Computed values

DFT-r2SCAN gives Na₃CoO₄ [I-42m] a ρ of 2.95 g/cm3 and an energy of cohesion of 3.78 eV/atom.

DFT-r2SCAN predicts that RbAg₃HgS₂ [P-3m1] has a volume of 30.1 Å³/atom.

DFT-PBE gives LuB₃O₆ [P6₃/mmc] a ρ of 3.26 g/cm3 and an energy of cohesion of 6.85 eV/atom.

DFT-PBE predicts that GdMnSi [P4/nmm] has a ρ of 7.12 g/cm3, an energy relative to the most stable decomposition products of -2 meV atom⁻¹, an energy of cohesion of 4.60 eV/atom and an electronic density of states at the Fermi level N(E_F) of 0.87 per eV per atom.